DFT results

1. monoclinic HfO$_{2}$ (P2$_{1}$/c), Sr replacing Hf complexed with Sc replacing Hf: HSE06 E$_{bind}$ for Sc$_{Hf}$ (q = -1) + Sr$_{Hf}$ (q = -2) -> (Sc$_{Hf}$-Sr$_{Hf}$) (q = -3) (energy cost of separating the pair) -0.33 eV
2. 4H-SiC (P63mc), vacancy of C next to a vacancy of C: r2SCAN E$_{bind}$ for V$_{C}$ (q = +2) + V$_{C}$ (q = +2) -> (V$_{C}$-V$_{C}$) (q = +4) (energy cost of separating the pair) -1.41 eV, E$_{bind}$ for V$_{C}$ (q = +1) + V$_{C}$ (q = +2) -> (V$_{C}$-V$_{C}$) (q = +3) (energy cost of separating the pair) -0.13 eV, E$_{bind}$ for V$_{C}$ (q = +1) + V$_{C}$ (q = +1) -> (V$_{C}$-V$_{C}$) (q = +2) (energy cost of separating the pair) 0.97 eV, E$_{bind}$ for V$_{C}$ (q = 0) + V$_{C}$ (q = +1) -> (V$_{C}$-V$_{C}$) (q = +1) (energy cost of separating the pair) 1.57 eV, E$_{bind}$ for V$_{C}$ (q = 0) + V$_{C}$ (q = 0) -> (V$_{C}$-V$_{C}$) (q = 0) (energy cost of separating the pair) 1.72 eV, E$_{bind}$ for V$_{C}$ (q = -1) + V$_{C}$ (q = 0) -> (V$_{C}$-V$_{C}$) (q = -1) (energy cost of separating the pair) 2.02 eV
3. wurtzite AlN (P6$_{3}$mc), N vacancy complexed with S replacing N: HSE06 (remark: S_N–v_N(+4) may not be converged) E$_{bind}$ for S$_{N}$ (q = +1) + V$_{N}$ (q = +3) -> (S$_{N}$-V$_{N}$) (q = +4) (energy cost of separating the pair) -1.25 eV
4. monoclinic Ga$_{2}$O$_{3}$, Zr replacing Ga complexed with N replacing O: HSE06 (remark: N_O–Zr_Ga(+5) may not be converged; the host may rearrange around N_O–Zr_Ga(+5)) E$_{bind}$ for N$_{O}$ (q = +4) + Zr$_{Ga}$ (q = +1) -> (N$_{O}$-Zr$_{Ga}$) (q = +5) (energy cost of separating the pair) -2.37 eV
5. cubic Sc$_{2}$O$_{3}$ (Ia$\bar{3}$), Sc vacancy complexed with Si replacing Sc: PBE0 (remark: the host may rearrange around Si_Sc–v_Sc(+2); the host may rearrange around v_Sc(+1)) E$_{bind}$ for Si$_{Sc}$ (q = +1) + V$_{Sc}$ (q = +1) -> (Si$_{Sc}$-V$_{Sc}$) (q = +2) (energy cost of separating the pair) 0.99 eV
6. 2H-MoS$_{2}$ (P6$_{3}$/mmc), S vacancy complexed with Se replacing S: r2SCAN (remark: Se_S–v_S(-1) has its parts in two layers) E$_{bind}$ for Se$_{S}$ (q = 0) + V$_{S}$ (q = -1) -> (Se$_{S}$-V$_{S}$) (q = -1) (energy cost of separating the pair) 0.02 eV
7. bixbyite In$_{2}$O$_{3}$ (Ia$\bar{3}$), Sn replacing In complexed with C replacing O: r2SCAN (remark: C_O–Sn_In(+7) has rearranged away from the named sites; C_O–Sn_In(+7) may not be converged; C_O(+6) may not be converged) E$_{bind}$ for C$_{O}$ (q = +6) + Sn$_{In}$ (q = +1) -> (C$_{O}$-Sn$_{In}$) (q = +7) (energy cost of separating the pair) -2.39 eV
8. monoclinic ZrO$_{2}$, O vacancy complexed with Sc replacing Zr: HSE06 (remark: the host may rearrange around Sc_Zr(+1)) E$_{bind}$ for Fermi level at the host's own trapped hole's level (energy cost of separating the pair) 0.37 eV
9. beta-Si$_{3}$N$_{4}$, interstitial O complexed with O replacing N: HSE06 (remark: the host may rearrange around O_i(-2)) E$_{bind}$ for Fermi level in the middle of the gap (energy cost of separating the pair) 3.35 eV
10. zinc-blende GaAs (F-43m), B on Ga's site next to Zn on Ga's site: HSE06 E$_{bind}$ for Fermi level at the valence band maximum (energy cost of separating the pair) 0.03 eV, E$_{bind}$ for Fermi level in the middle of the gap (energy cost of separating the pair) 0.03 eV, E$_{bind}$ for Fermi level at the conduction band minimum (energy cost of separating the pair) 0.03 eV, E$_{bind}$ for neutral pair from neutral constituents (energy cost of separating the pair) 0.03 eV
11. HfZrO4 (Pc), Ti on Hf's site next to Y on Zr's site, an ordered alloy: PBE0 E$_{bind}$ for Ti$_{Hf}$ (q = 0) + Y$_{Zr}$ (q = 0) -> (Ti$_{Hf}$-Y$_{Zr}$) (q = 0) (energy cost of separating the pair) 0.26 eV, E$_{bind}$ for Ti$_{Hf}$ (q = 0) + Y$_{Zr}$ (q = -1) -> (Ti$_{Hf}$-Y$_{Zr}$) (q = -1) (energy cost of separating the pair) 0.14 eV, E$_{bind}$ for Ti$_{Hf}$ (q = -1) + Y$_{Zr}$ (q = -1) -> (Ti$_{Hf}$-Y$_{Zr}$) (q = -2) (energy cost of separating the pair) -0.07 eV, E$_{bind}$ for Ti$_{Hf}$ (q = -2) + Y$_{Zr}$ (q = -1) -> (Ti$_{Hf}$-Y$_{Zr}$) (q = -3) (energy cost of separating the pair) -0.27 eV
12. c-Si, As–vacancy pair (E center): r2SCAN E$_{bind}$ for As$_{Si}$ (q = +1) + V$_{Si}$ (q = 0) -> (As$_{Si}$-V$_{Si}$) (q = +1) (energy cost of separating the pair) 0.96 eV, E$_{bind}$ for As$_{Si}$ (q = +1) + V$_{Si}$ (q = -1) -> (As$_{Si}$-V$_{Si}$) (q = 0) (energy cost of separating the pair) 1.36 eV
13. alpha-CaF$_{2}$, F vacancy complexed with Na replacing Ca: PBE0 E$_{bind}$ for Na$_{Ca}$ (q = 0) + V$_{F}$ (q = +1) -> (Na$_{Ca}$-V$_{F}$) (q = +1) (energy cost of separating the pair) 0.22 eV, E$_{bind}$ for Na$_{Ca}$ (q = -1) + V$_{F}$ (q = +1) -> (Na$_{Ca}$-V$_{F}$) (q = 0) (energy cost of separating the pair) 0.70 eV, E$_{bind}$ for Na$_{Ca}$ (q = -1) + V$_{F}$ (q = 0) -> (Na$_{Ca}$-V$_{F}$) (q = -1) (energy cost of separating the pair) 0.04 eV, E$_{bind}$ for Na$_{Ca}$ (q = -1) + V$_{F}$ (q = -1) -> (Na$_{Ca}$-V$_{F}$) (q = -2) (energy cost of separating the pair) -0.67 eV
14. cubic Y2O3 (Ia-3), Ge on Y's site next to a vacancy of O: PBE0 (remark: some electrons of Ge_Y(-2) may be the host's own) E$_{bind}$ for Ge$_{Y}$ (q = -2) + V$_{O}$ (q = 0) -> (Ge$_{Y}$-V$_{O}$) (q = -2) (energy cost of separating the pair) 1.62 eV
15. ZnGaInO$_{4}$ (P2/m), Li replacing Zn complexed with Hf replacing In, chemically ordered alloy: r2SCAN E$_{bind}$ for Hf$_{In}$ (q = +1) + Li$_{Zn}$ (q = -1) -> (Hf$_{In}$-Li$_{Zn}$) (q = 0) (energy cost of separating the pair) 0.48 eV
16. rhombohedral AlLaO$_{3}$, Sr replacing La complexed with N replacing O: r2SCAN E$_{bind}$ for N$_{O}$ (q = +4) + Sr$_{La}$ (q = -1) -> (N$_{O}$-Sr$_{La}$) (q = +3) (energy cost of separating the pair) 0.37 eV, E$_{bind}$ for N$_{O}$ (q = +3) + Sr$_{La}$ (q = -1) -> (N$_{O}$-Sr$_{La}$) (q = +2) (energy cost of separating the pair) 0.50 eV, E$_{bind}$ for N$_{O}$ (q = 0) + Sr$_{La}$ (q = -1) -> (N$_{O}$-Sr$_{La}$) (q = -1) (energy cost of separating the pair) 0.01 eV, E$_{bind}$ for N$_{O}$ (q = -1) + Sr$_{La}$ (q = -1) -> (N$_{O}$-Sr$_{La}$) (q = -2) (energy cost of separating the pair) -0.21 eV